Calculated properties

Formula  Symmetry  System  Theory  Remark  Result
α-cristobalite SiO2(101) with 4.9 NH2 per nm²  -  etch step (*O)2SiF2 + HF(g) → (*O)SiF3 + *OH (HF breaking the Si-O back bond; once the site has reacted with 1 HF), 1.63 nm² cell  transition-state theory on r²SCAN+rVV10  this method missed its lab check on barriers; the surface is metastable, as it has a lower form  log10 of the rate of crossing the barrier in s⁻¹ (from the gas at 1 Torr, per free site, 250 °C) -4.7; log10 of the rate of crossing the barrier in s⁻¹ (from the gas at 1 Torr, per free site, 600 °C) -2.1; log10 of the rate constant of crossing the barrier in s⁻¹ (from the adsorbed state, 25 °C) -9.7; log10 of the rate constant of crossing the barrier in s⁻¹ (from the adsorbed state, 250 °C) -0.3; log10 of the rate constant of crossing the barrier in s⁻¹ (from the adsorbed state, 600 °C) 4.7
a free-standing (01-11) film of 6 cation layers cut from hexagonal (P-3m1) La2O3  -  indexed on a 3.9 × 3.9 × 6.1 Å cell, 2×1 cell, with 3 NH3 taken up on each face per 55 Å² cell  r²SCAN+rVV10  the same calculation in HSE06 missed its lab check; some molecules are loosely bound and turn easily; sensitive to the arrangement of H; the k-mesh can miss a band edge  ionisation energy (from the bulk band edge, mean of both faces) 4.45 eV
Na_Ni in a-Ni60Nb40  -  averaged over sites  PBEsol on r²SCAN geometries  not checked against measurements; a learned potential made the glass; only 2 sites gave a value  substitution energy (against bulk Na and bulk Ni) 3.40 eV
cleavage of the Si–N bond in the cluster model Si(OSiH3)(NH2)2–NHSiH3 of silicon oxynitride by OH⁻ and N(CH3)4⁺ in water  -  associative mechanism, 3 additional explicit waters, preformed etchant complex at 1 mol/L  r²SCAN-D4/SMD//B3LYP-D4  this method missed its lab check  Gibbs energy of the reactant complex relative to the separated reactants (25 °C) 23.1 kJ/mol; Gibbs energy of the first transition state relative to the separated reactants (Si-O forms, 25 °C) 47.8 kJ/mol; Gibbs energy of the first intermediate relative to the separated reactants (adduct, 25 °C) 8.5 kJ/mol; Gibbs energy of the second transition state relative to the separated reactants (H transfer, 25 °C) 39.3 kJ/mol; Gibbs energy of the second intermediate relative to the separated reactants (adduct, 25 °C) 42.6 kJ/mol; Gibbs energy of the third transition state relative to the separated reactants (Si-N breaks, 25 °C) 50.0 kJ/mol
(100) surface of MgO, initially bare, where 5.7 O per nm² are each replaced by 2 Cl  -  recoil ejection of Mg from the surface, Mg atom 1.42 Å below the topmost atom, with 6 Mg-Cl bonds to the surface, recoil along the outward surface normal, 1.41 nm² cell, 0 K  PBEsol on r²SCAN geometries  not checked against measurements  frozen-atom removal energy (to take neutral Mg far away with every atom frozen) 8.93 eV
Pb2ZrTiO6  R3m  Ag on Pb's site, on the 3a site with 9 O neighbours at a mean 2.77 Å  r²SCAN with HSE06 band edges  a further charge may be stable; this method missed its lab check  highest stable charge 1 e; lowest stable charge -1 e
HF2⁻-mediated Si–O bond scission in the SiO2 model cluster Si(OH)2F-OSiH3 in water  -  associative pathway, 6 additional explicit waters, etchant concentration 1 mol/L  LC-ωPBE-D3(BJ)/SMD//B3LYP-D4  this method missed its lab check; in ωB97M-V/SMD it lies below a neighboring minimum, so is no barrier from that side  Gibbs energy of the second transition state relative to the separated reactants (H transfer, 25 °C) 29.6 kJ/mol
β-Si3N4(0001) with 6.0 Si-H and 6.0 NH per nm²  -  etch step (*N)2(*NH)SiH + HF(g) + HF(g) → (*N)(*NH)SiHF + *NH + HF(g) (HF breaking the Si-N back bond (to *N), with a second HF as the proton's relay), 1.50 nm² cell  RPBE//r²SCAN+rVV10  r2SCAN+rVV10 missed its lab check on barriers  activation barrier (from the adsorbed state) 0.96 eV; transition-state energy (relative to the separated reactants) 0.44 eV; reverse barrier (from the adsorbed products) 0.03 eV
wurtzite gallium nitride  -  manganese dopant on a gallium site paired with a tin dopant on a gallium site, most favourable atomic arrangement for each defect charge  DFT-r2SCAN  the pair may not be bound; not checked against measurements  transition level above valence band (+2/+1) 0.39 eV; pressure coefficient of the transition level's height above the valence band (+2/+1) 4 meV/GPa; pressure coefficient of the transition level's depth below the conduction band (+2/+1) 32 meV/GPa
amorphous 1:2:1 indium-gallium-zinc oxide  -  O atom (bonded to 2 Ga and 1 Zn; 3.13 Å from the defect) at an O vacancy (charge +2; the missing O was bonded to 2 In and 1 Ga; nearest metals Ga at 2.4 Å, In at 2.4 Å, In at 2.4 Å, Zn at 3.0 Å and In at 3.6 Å)  DFT-r2SCAN  such values missed their lab check; a learned potential made the glass  quadrupole coupling C_Q of ¹⁷O -4.76 MHz; field-gradient asymmetry η 0.39
ZrSSe (S-Zr-Se from the bottom) on ZrS2 at an upper-layer sliding of 1/6 of the long cell diagonal from AbC CbA stacking  -  heterostructure strained to a common lattice, labels start at the bottom plane, capital letters mark anions, AbC AcB stacking sits at 1/3  r²SCAN+rVV10  not checked against measurements  energy relative to AbC AcB stacking 37.14 meV per unit cell; interlayer spacing between the facing atomic planes 3.342 Å; electrostatic potential step (vacuum above minus below) -44.3 mV
bare β-Ga2O3(010)  -  surface Ga atom (bonded to 3 O, and to F of the adsorbate; 0.1 Å below the adsorbate-free surface's top heavy atom; one of 3 alike) beside intact adsorbed MoF6, coverage 0.73 per nm²  HSE06 ΔSCF on r²SCAN+rVV10 geometries  its lab check passed, but had no case like this; the surface is metastable, as it has a lower form; partly dissociated, with a bond stretched by over 18%; at best metastable, as a reacted form is lower; a bond of the surface opens  core-level Ga 2p3/2 binding-energy shift (relative to the substrate's own line) -0.11 eV
bare Rh(111)  -  band of the rock of CH3 bonded to Si (mixed with the antisymmetric Si-C stretch of CH3 bonded to Si; the lower in wavenumber of 2 such; 3 modes per cell) at the reacting site after the step SiMe3(NMe2) → SiMe3* + NMe2*, 1.0 nm² cell  rev-vdW-DF2  not checked against measurements; the product may have lower forms  infrared intensity (per cell, field normal to the surface) 0.7 km/mol
gas-phase dissociation PtCpMe3 → PtMe3 + Cp  -  -  ωB97M-V//ωB97X-D3(BJ)  not checked against measurements  bond dissociation energy at 0 K 3.25 eV
gaseous InMe2(NSi2H6)  -  name: (disilylamido)dimethylindium  G0W0@ωB97X-D3(BJ)//ωB97X-D3(BJ)  not checked against measurements  binding energy of occupied level 14 (counted from the highest, with levels of like energy grouped) 21.9 eV; binding energy of occupied level 15 (counted from the highest, with levels of like energy grouped) 23.8 eV; binding energy of occupied level 16 (counted from the highest, with levels of like energy grouped) 24.4 eV; binding energy of occupied level 17 (counted from the highest, with levels of like energy grouped) 24.5 eV; binding energy of occupied level 18 (counted from the highest, with levels of like energy grouped) 25.3 eV
Ru  P63/mmc  Mn-Mn pair (Mn on Ru's site), 96-site supercell, 4.25 Å apart, on lattice sites 4.27 Å apart, sharing 3 host neighbours, parallel moments  DFT-r2SCAN  not checked against measurements; the functionals find different magnetic states; this functional magnetizes the host in some of these cells, perhaps spuriously  energy of another magnetic state above this one (with antiparallel moments) 0.158 eV